[DFT-PBEsol] Ga4InP4Sb [R3m], uniaxial strain ∥ [0001]: -0.5%: average strain perpendicular to the loading direction = 0.104 %
[DFT-PBEsol] Hg2ZnCdTe4 [P-42m], uniaxial strain ∥ [001]: +2%: average strain perpendicular to the loading direction = -0.827 %